DFT results

AuS2Sb2 (P-1), zinc-on-gold substitution, on 1 of 6 sublattice sites
functional: HSE
mean density of states in a window of roughly ±0.4 eV centred on EF: 0.190 states/eV per atom

Zr13Re2Te12 (zirconium rhenium telluride) (Cm), dopants on mutually distant sites
functional: HSE
mean density of states in a window of roughly ±0.4 eV centred on EF: 0.433 states/eV per atom